compound	space group	case	method	remark	result	measured
NiV2S4 (001) surface	C2/m, No. 12	film 5.2 angstroms in thickness	AM05	doubtful: it includes the strain energy of another functional's geometry	surface energy γ 1.57 J/m^2	-
Cs2GeCl5I	I4mm, No. 107	-	mBEEF	-	hole effective mass mh* harmonically averaged over directions 1.456 m₀	-
La4Sn2O (100) surface	I4/mmm, No. 139	film 9.6 angstroms in thickness	HSE06 hybrid DFT	doubtful: it includes the strain energy of another functional's geometry	surface energy γ 0.85 J/m^2	-
Ti6CN2O3 (100) surface	C2/m, No. 12	film 6.4 angstroms in thickness	HSE06 hybrid DFT	doubtful: it includes the strain energy of another functional's geometry	surface energy γ 1.42 J/m^2	-
Cd5SSeTe3	Cm	(010) surface, 6.7 Å film	HISS	-	calculated minimum direct band gap 2.650 eV	-
HgGeSe (11-20) surface	P3m1, No. 156	film 7.9 angstroms in thickness	r2SCAN meta-GGA	-	E_vac − E_VBM 4.84 eV	-
U2Ni2Sn	P4/mbm, No. 127	-	PET-OMat-S (machine-learned potential)	-	volume per atom 18.6 A^3/atom	-
BaRuV2O8 (10-10) surface	P-3m1, No. 164	film 14.3 angstroms in thickness	DFT (PBEsol)	-	surface energy γ 1.33 J/m^2	-
Bi2O2Se	I4/mmm, No. 139	indium incorporated on the bismuth sublattice (In_Bi), 1/10 substitution	DFT (PBEsol)	-	substitution energy E_sub 0.02 eV	-
MgTa2S4	Imm2, No. 44	phosphorus incorporated on the sulfur sublattice (P_S) (4-fold site), 1/20 substitution	PET-MAD-S 1.6 (machine-learned potential)	-	substitution energy E_sub 1.45 eV	-
ordered Si0.5Ge0.5	P-6m2, No. 187	-	DFT-LDA	-	calculated largest energy gap near the Fermi level 0.202 eV; calculated gap between the highest occupied and lowest unoccupied levels 0.202 eV	Si0.5Ge0.5 (alloy, amorphous): optical gap 1.43 eV (film, hydrogenated a-Si,Ge:H, about 50 at.% Ge, magnetron sputtered, Tauc plot)
MgCu2SiSTe3	Cm, No. 8	-	BEEF-vdW	-	effective mass of electrons 0.14 m₀	-
ordered Ge2.5Si1.5C (100) surface	Imm2, No. 44	film 5.4 angstroms in thickness	r2SCAN meta-GGA	doubtful: the cells may differ in a second way, such as a distortion that only some of them made, so their differences needn't come from the stated change	work function φ 4.83 eV	-
BaZrO3	I4/mcm, No. 140	cobalt incorporated on the zirconium sublattice (Co_Zr), 1/6 substitution	HSE06 hybrid DFT	doubtful: the moment doesn't fit the electron count, so bands are partly filled on this k-mesh	calculated largest energy gap near the Fermi level 0.694 eV; calculated gap between the highest occupied and lowest unoccupied levels 0.000 eV; total spin magnetic moment of the cell 2 μ_B; largest local spin magnetic moment μ_spin 1.957 μ_B	undoped BaZrO3 (cubic perovskite, Pm-3m): band gap 5.3 eV
ordered Ta0.5Nb0.5Ru3	P4/mmm, No. 123	-	r2SCAN meta-GGA	-	volume per atom 14.5 A^3/atom	-
SrP3	C2/m, No. 12	arsenic incorporated on the phosphorus sublattice (As_P) (site 2 of 4), 1/24 substitution	HSE06 hybrid DFT	-	substitution energy E_sub 0.21 eV	-
YNiO3	R-3c, No. 167	neutral yttrium vacancy (V_Y), calculated in a cell of 40 atoms	DFT (PBEsol)	-	DOS within ~0.4 eV of EF 0.399 states/eV per atom; total spin magnetic moment of the cell 1.642 μ_B; largest local spin magnetic moment μ_spin 0.170 μ_B	-
SnGe2STe2	P3m1	neutral S vacancy, 24-atom cell, from the pure elements	r2SCAN meta-GGA	-	E_f 2.40 eV	-
Pd2Sn	P-62m, No. 189	neutral tin vacancy (V_Sn) (9-fold site), calculated in a cell of 27 atoms	rev-vdW-DF2	-	DOS within ~0.4 eV of EF 0.416 states/eV per atom	-
Au2Sn3	R-3c, No. 167	-	PET-OMat-S (machine-learned potential)	-	GH 9.17 GPa; modulus of elasticity (Hill average) 26.16 GPa; stiffness matrix element C11 88.16 GPa; stiffness matrix element C12 60.87 GPa; stiffness matrix element C13 57.26 GPa; stiffness matrix element C33 54.26 GPa	-
PdAg2F5	C2/c, No. 15	-	SevenNet-l3i5+D3(BJ) (machine-learned potential)	-	bulk elastic modulus 62 GPa	-
MnIr4 (110) surface	I4/m, No. 87	film 12.7 angstroms in thickness	r2SCAN meta-GGA	not the ground state	DOS within ~0.2 eV of EF 0.841 states/eV per atom; spin polarisation near the Fermi level 6.06 %; largest local spin magnetic moment μ_spin 3.708 μ_B	-
HfTa2V3C6	P4mm, No. 99	neutral vanadium vacancy (Vac_V) (site 1 of 3), 48-atom cell, chemical potentials of the pure elements	r2SCAN meta-GGA	-	E_f 3.81 eV	-
Fe (11-20) surface	P6/mmm, No. 191	film 5.7 angstroms in thickness	PBEsol+DMFT	-	largest local d moment surviving at long times in the paramagnet 1.641 μ_B; instantaneous d-shell moment (maximum over sites) 2.332 μ_B; quasiparticle mass renormalization 3.239	-
K2Se5 (110) surface	C2/m, No. 12	film 12.3 angstroms in thickness	TM	doubtful: it includes the strain energy of another functional's geometry	surface energy γ 0.22 J/m^2	-
ordered CuAlS0.5Te1.5	C2, No. 5	-	HSE06 hybrid DFT	-	calculated bandgap energy 2.10 eV	-
Mg3Ir2RhGa3	P-62m, No. 189	-	PET-OMAD-S (machine-learned potential)	without LO-TO splitting	highest optical phonon frequency at Γ 301 1/cm	-
MgPd3O6	Cmmm	neutral Mg vacancy, 40-atom cell	r2SCAN meta-GGA	-	total spin magnetic moment of the cell 2 μ_B; largest local spin magnetic moment μ_spin 0.262 μ_B	-
Y8InSn5	I-4	neutral Sn vacancy (site 2 of 2), 28-atom cell	r2SCAN meta-GGA	doubtful: the average over energy may be far from the value at the Fermi level itself, and can even change the other way	DOS within ~0.4 eV of EF 0.591 states/eV per atom	-
Al3GaTe2Se2	Cm	-	HSE06+D3	-	calculated bandgap energy 1.66 eV	-
Y2AuSi2	P4/mbm, No. 127	-	r2SCAN+rVV10	doubtful: it includes the strain energy of another functional's geometry	heat of formation -0.88 eV per atom	-
Sc4RuZnGa2 (10-10) surface	R-3m, No. 166	film 6.7 angstroms in thickness	DFT (PBEsol)	-	surface energy γ 1.71 J/m^2	-